alpha-quartz SiO2 (space group P3221), Al on Si's site next to C on Si's site, net spin 1 μB at charge 0 and 0 μB at charge -1 by DD-r2SCAN → configuration coordinate displacement ΔQ for the 0/-1 transition 6.15 amu^½ Å, maximum atomic displacement between charge states 0 and -1 0.70 Å
GaN, vacancy on the gallium sublattice neighboring cadmium incorporated on the gallium sublattice (V_Ga–Cd_Ga), total spin moment of 2 μB in the +2 charge state and 1 μB in the +1 charge state by hybrid DFT (HSE06) (remark: the same atoms are lower as another defect) → configuration coordinate displacement ΔQ for the +2/+1 transition 2.06 amu^½ Å, maximum atomic displacement between charge states +2 and +1 0.21 Å
rutile GeO2 (space group P42/mnm), W on Ge's site, net spin 0 μB at charge +2 and 1 μB at charge +1 by HISS → configuration coordinate displacement ΔQ for the +2/+1 transition 1.25 amu^½ Å, maximum atomic displacement between charge states +2 and +1 0.08 Å
cubic diamond (C), interstitial hydrogen neighboring a substitutional aluminum impurity (H_i–Al_C), total spin moment of 1 μB in the -1 charge state and 0 μB in the -2 charge state by DD-r2SCAN (remark: the pair isn't bound at some charges) → configuration coordinate displacement ΔQ for the -1/-2 transition 0.52 amu^½ Å, maximum atomic displacement between charge states -1 and -2 0.16 Å
AlN, cobalt incorporated on the aluminum sublattice (Co_Al), total spin moment of 3 μB in the -1 charge state and 2 μB in the -2 charge state by DD-r2SCAN → configuration coordinate displacement ΔQ for the -1/-2 transition 0.89 amu^½ Å, maximum atomic displacement between charge states -1 and -2 0.13 Å
an O vacancy near the interface of Al2O3 on In-terminated InAs(001), 4.5 Å into the amorphous Al2O3 from interface 2, the lower cation-terminated (001) face of InAs against Al2O3, at a site bonded to 3 Al by hybrid DFT (HSE06) (remark: one site in one model; one charge is only metastable; includes a wider rearrangement of the stack; a nearby site is lower; a lower state of another sort isn't counted; a lower structure may be missing; this method missed its lab check; includes rebonding) → configuration coordinate displacement ΔQ for the +2/0 transition 21.3 amu^½ Å
monoclinic HfO2 (space group P21/c), Si on Hf's site next to W on Hf's site, net spin 2 μB at charge -2 and 1 μB at charge -3, in a metastable form at charge -2 by hybrid DFT (HSE06) (remark: the pair isn't bound at some charges) → configuration coordinate displacement ΔQ for the -2/-3 transition 1.83 amu^½ Å, maximum atomic displacement between charge states -2 and -3 0.17 Å
tetragonal SrTiO3 (space group I4/mcm), Pt on Ti's site, net spin 1 μB at charge +1 and 0 μB at charge 0 by DD-r2SCAN (remark: depends on the cell's size; may include a distortion of the host itself) → configuration coordinate displacement ΔQ for the +1/0 transition 1.34 amu^½ Å, maximum atomic displacement between charge states +1 and 0 0.06 Å
zinc-blende GaAs (space group F-43m), O on As's site next to a vacancy of As, net spin 1 μB at charge -1 and 0 μB at charge -2, in a metastable form at charge -1 by HISS (remark: one charge is never the lowest (negative U); the same atoms are lower as another defect) → configuration coordinate displacement ΔQ for the -1/-2 transition 9.52 amu^½ Å, maximum atomic displacement between charge states -1 and -2 0.89 Å
near-interfacial H_i defect in a heterostructure of HfO2/SiO2 on Si0.75Ge0.25(001) epitaxially strained to Si, 0.3 Å into the amorphous SiO2 from interface 4, the lower (001) face of Si0.75Ge0.25 against SiO2, bonded to 1 O at charge +1, bonded to 1 Si at charge -1 by hybrid DFT (HSE06) (remark: one site in one model; not converged with the cell's size; its depth differs with its charge; this method missed its lab check; includes rebonding) → configuration coordinate displacement ΔQ for the +1/-1 transition 23.0 amu^½ Å
beta-Si3N4, technetium incorporated on the silicon sublattice (Tc_Si), spin magnetic moments of 1 and 0 μB in charge states -2 and -3, respectively, metastable in charge state -2 by DFT (r2SCAN) (remark: one charge is never the lowest (negative U)) → configuration coordinate displacement ΔQ for the -2/-3 transition 1.89 amu^½ Å, maximum atomic displacement between charge states -2 and -3 0.15 Å
H_i close to the Si(110)–SiO2 boundary, distance to interface 2 = 3.0 Å, in a-SiO2, CN(O) = 1 at q = +1, CN(Si) = 1 at q = -1 by hybrid DFT (HSE06) (remark: one site in one model; a metastable level; its rebonding leaves an atom further out short of a bond; the H stays a proton, with its electrons on the stack's own atoms; its depth differs with its charge; this method missed its lab check; includes rebonding) → configuration coordinate displacement ΔQ for the 0/-1 transition 12.2 amu^½ Å